Computed values

compound  case  method  H-H bond length within the adsorbate [Å]
H2/RhSi(011) (MnP-type, b < a < c setting, Si-terminated) with 15.2 H/nm² preadsorbed  cell cross-section 1.58 nm^2  rev-vdW-DF2  0.75